[HSE06] TaTi₃C₃ [Cmcm, orthorhombic], -1.6% biaxial strain in the (010) plane: mean density of states in a window of roughly ±0.4 eV centred on EF = 0.262 states/eV per atom, E(ε) − E(0) = 10.12 meV per atom, mean biaxial stress (tension positive) = -9.205 GPa
[HSE06] MgLu2B6 [P6/mmm], P6/mmm order with 33% unlike pairs: mean density of states in a window of roughly ±0.4 eV centred on EF = 0.150 states/eV per atom